r2SCAN meta-GGA run on NaBaAs in P63/mmc (remark: doubtful: the gap is so narrow that the bands may be inverted) finished: directional harmonic mean hole mass ⟨1/m_h*⟩⁻¹ = 0.153 m_0
r2SCAN meta-GGA run on RbLaSnBr6 in P312, #149 (remark: doubtful) finished: directional harmonic mean hole mass ⟨1/m_h*⟩⁻¹ = 4.034 m_0
MVS run on Ca3MgAsSe2Cl in Immm, #71 finished: directional harmonic mean hole mass ⟨1/m_h*⟩⁻¹ = 0.706 m_0
mTASK run on K2Li2SnTe4 in Fmm2, #42 finished: directional harmonic mean hole mass ⟨1/m_h*⟩⁻¹ = 0.836 m_0